- clean monoclinic ZrO₂(1̄11) surface, surface Zr atom (bonded to H and 6 O; 0.9 Å below the adsorbate-free surface's top heavy atom; one of 2 alike) beside intact adsorbed SiH4, coverage = 0.75/nm2: r2SCAN+rVV10 (remark: at best metastable, as a reacted form is lower) bond length Zr-H 2.05 Å, shortest bond length Zr-O 2.07 Å, longest bond length Zr-O 2.22 Å
- cubic Y₂O₃ in Ia3̄, hydrogen–zirconium complex (Hᵢ–Zr(Y)), charge -1, spin 1/2, on the Y site with 6 O at a mean 2.28 Å, about C1 symmetry, nucleus: Zr with 6 O at 2.15 to 2.26 Å, part of the defect and with the most spin: r2SCAN on HSE06 geometries (remark: hardly checked against measurements for such a metal; the orbital term is left out, and may be large; the isotropic part lacks core polarization; in a test radical the isotropic part was over 25% off the all-electron value) axial ⁹¹Zr hyperfine coupling b (A∥ = a + 2b) -8.26 MHz
- O diffusion into the Si-terminated ZrSi₂(021) surface, a, b, c with c < a < b, 9.8 atoms of O per nm² adsorbed (6 per cell), weakest-bound atom's move from its most favourable surface site to its most favourable site at most 2.58 Å below the surface, the others remaining on the surface: BEEF-vdW on rescaled rev-vdW-DF2 geometries (remark: not checked against measurements; magnetic, but relaxed without spin) overall barrier (without zero-point energy) 0.84 eV
- amorphous multicomponent oxide with In, Ga and Zn cations in a mole ratio of 2:3:1, Ga atom (bonded to 4 O; 2.73 Å from the defect) at interstitial H (charge -1; as H on metal; nearest metals Ga at 1.6 Å, Ga at 2.3 Å, Ga at 2.5 Å, Ga at 2.7 Å and Ga at 3.0 Å): DFT (r2SCAN) (remark: not checked against measurements; a learned potential made the glass; usually not the lowest form at this charge; without the cell's charged background, about 0.2 eV higher per unit of positive charge; with the core hole its sign may differ) initial-state Ga 1s binding-energy shift (relative to its element's mean in the defect-free film) 0.05 eV, initial-state Ga 1s binding-energy shift (relative to the same atom without the defect) 0.06 eV
- 4H-SiC, hydrogen–chlorine complex (Hᵢ–Cl(C)), quasi-cubic C site, spin moment 0 μB in charge state +2 and 1 μB in charge state +1: HISS (remark: such barriers missed their lab check, and real ones can be far lower) Marcus capture barrier (hole capture at charge +1) 1.52 eV
- AlN, vacancy–silicon complex (v(N)–Si(Al)), charge -3, spin 1/2, about Cs symmetry, nucleus: Al with 4 N at 1.83 to 2.03 Å, 2.77 Å from the atom with the most spin: hybrid DFT (HSE06) net spin on the atom (in its Voronoi cell) -0.002 electrons, net s spin on the atom (in its PAW sphere) -0.001 electrons, net p spin on the atom (in its PAW sphere) -0.002 electrons
- monoclinic As₂Se₃, nickel replacing arsenic (Ni(As)), 4e Wyckoff site, 3 Se neighbours, mean distance 2.42 Å: hybrid DFT (HSE06) distance from the Ni atom to its nearest neighbour, Se (charge +1) 2.34 Å, displacement of the Ni atom from the lattice site (charge +1) 0.38 Å, distance from the Ni atom to its nearest neighbour, Se (charge 0) 2.38 Å, displacement of the Ni atom from the lattice site (charge 0) 0.44 Å, distance from the Ni atom to its nearest neighbour, Se (charge -1) 2.40 Å, displacement of the Ni atom from the lattice site (charge -1) 0.36 Å
- Cu in Fm3̄m, ordered substitutional alloy with Mn occupying 1/16 of the Cu sites, neutral Cu₁₅Mn cell, space group Im-3m: DFT (r2SCAN) (remark: good to about 1 Å³) volume change per Mn atom (from the pure host) 3.7 Å³
- SiH₂Cl on CoSi(100) with mixed Co/Si termination and an iPr-amd precoverage of 1.3 per nm², 1.56 nm² cell, iPr-amd: N,N'-diisopropylacetamidinate: RPBE//rev-vdW-DF2 (remark: the same calculation in rev-vdW-DF2 missed its lab check on clean surfaces; the clean surface's cell may differ in width) change in adsorption energy from the clean surface (positive if weaker) 0.05 eV
- hydroxyl-terminated monoclinic HfO₂ (1̄11) (terminal OH: 2.3 nm⁻², bridging OH: 2.3 nm⁻², H₂O: 2.3 nm⁻²), C atom (in C2H6In; bonded to 3 H and In; one of 2 alike) of the adsorbed product of the step O-H* + InMe3 → O-InMe2* + CH4, coverage = 0.76/nm2: PBEsol ΔSCF on r2SCAN+rVV10 geometries (remark: not checked against measurements; the product may have lower forms) core-level C 1s binding-energy shift (relative to C bonded to 3 H and In in gaseous InMe3) -0.64 eV
- reaction Al(MeCp)I* → AlI* + (MeCp)* on Al-terminated D023-ZrAl3(110): rev-vdW-DF2 (remark: this method puts whole depositions too far uphill) reaction energy (each species adsorbed separately) 0.27 eV
- indium zinc oxide (amorphous, 1 In per 2 Zn), H atom (neighbours In at 1.84 Å (which has 5 O), In at 2.00 Å (4 O); nearest O at 2.65 and 2.71 Å) at an O vacancy holding two H (charge 0; as two H on metals; the missing O was bonded to 2 In and 2 Zn; nearest metals Zn at 1.9 Å, In at 2.4 Å, Zn at 2.6 Å, In at 2.8 Å and Zn at 3.0 Å): HSE06 on r2SCAN geometries (remark: such values missed their lab check, which had only other elements; a learned potential made the glass) quadrupole coupling C_Q of ²H 0.065 MHz, field-gradient asymmetry η 0.12